First-principles data

- Ti3GaC2 MAX phase, single rhenium impurity atom: DFT (r2SCAN) heat of solution of Re on Ti's site -0.31 eV, heat of solution of Re on Ti's site at saturation -0.10 eV, change of volume by one atom of Re on Ti's site -3.4 Å³